DFT results

[LAK + Boltzmann transport with a constant mean free path] LuPtGe in Pnma, r2SCAN structure, axes b < a < c (remark: the same calculation in r2SCAN missed its lab check; so anisotropic that a polycrystal's value can lie far from the mean): single-band carrier concentration at 295 K from the absolute value of the mean R_H = 2.65 ×10²² cm⁻³, μ_H(295 K) per nm of mean free path = 1.34 cm²/(V s)